Simulation summary

FrCuO2 (Cmcm), (100) surface, 11.0 Å film by HSE06 -> γ_surf 0.2 J/m^2
ZrNb₃C₃(11-20) slab (R3m), 7.9-Å-thick slab by r2SCAN+SOC (remark: doubtful: it includes the strain energy of another functional's geometry) -> γ_surf 3.0 J/m^2
IrCoGe₂(110) slab (Fm-3m), 6.3-Å-thick slab by PBEsol -> γ_surf 0.8 J/m^2
RbCl3 (P-1), (100) surface, 16.5 Å film by PBEsol -> γ_surf 0.1 J/m^2
Rh₅NiAl₄(110) slab (P4/mmm), 4.2-Å-thick slab by MACE-MPA-0 (machine-learned potential) -> γ_surf 1.9 J/m^2
MgCd₄S₅(100) slab (I-4m2), 8.2-Å-thick slab by rSCAN (remark: doubtful: it includes the strain energy of another functional's geometry) -> γ_surf 0.5 J/m^2
HfTi2SiO8 (Imm2), (100) surface, 9.6 Å film by LAK (remark: doubtful: it includes the strain energy of another functional's geometry) -> γ_surf 1.0 J/m^2
FeIr2Rh (Pmm2), (110) surface, 6.5 Å film by r²SCAN (remark: not the ground state; doubtful: it includes the strain energy of another functional's geometry) -> γ_surf 2.2 J/m^2
YTi₂Co₃(110) slab (P4/mmm), 4.2-Å-thick slab by PBEsol -> γ_surf 1.6 J/m^2
TaW2Mo2 (R-3m), (0001) surface, 13.7 Å film by vdW-DF-cx (remark: doubtful: it includes the strain energy of another functional's geometry) -> γ_surf 3.7 J/m^2
PuCl₃(0001) slab (P6₃/m), 4.2-Å-thick slab by r²SCAN -> γ_surf 0.1 J/m^2
Sc₃Rh₄Cu(10-10) slab (R-3m), 3.8-Å-thick slab by PET-OMat-S (machine-learned potential) -> γ_surf 1.7 J/m^2
Mg₃La₃AuIn₂(10-10) slab (P-62m), 13.3-Å-thick slab by PBEsol -> γ_surf 1.1 J/m^2
Cu₃Al₄(11-20) slab (R-3m), 4.2-Å-thick slab by r²SCAN -> γ_surf 1.3 J/m^2
Cs₂CeCl₆(0001) slab (P-3m1), 12.0-Å-thick slab by PBEsol -> γ_surf 0.1 J/m^2
Zr₄Al(110) slab (I4/m), 5.0-Å-thick slab by r2SCAN+SOC (remark: doubtful: it includes the strain energy of another functional's geometry) -> γ_surf 2.0 J/m^2